Computed values

calcite LuBO3 (space group R-3c, No. 167), -1% (0001) biaxial strain by HSE06@PBE => theoretical lowest direct bandgap 7.434 eV